Zn3In2Ge3N8 in Cmm2, C substituting for N (next to 1 In and 3 Zn), 1 in 16; DFT-r2SCAN; electronic DOS in a window of about ±0.4 eV centered on the Fermi energy 0.091 states/eV per atom